With PBE+D3(BJ), we obtain for WMoS₂Se₂ (space group R3m, #160) (at 3 GPa) a volume change of -4.750 %.
With r2SCAN, we obtain for rutile NbO2 (space group P42/mnm) (at 6 GPa) a volume change of -2.183 %.